Simulation summary

Compound & Case & Theory & Remark & ¹¹⁵In nuclear quadrupole coupling constant (C_Q) [MHz] \\
\hline
In$_2$O$_3$ in the amorphous state & In atom (bonded to 6 O at 2.14 to 2.38 Å), defect-free, melt-quenched sample 7 & r2SCAN with semicore states & such values missed their lab check, which had only other elements; a learned potential made the glass & 141 \\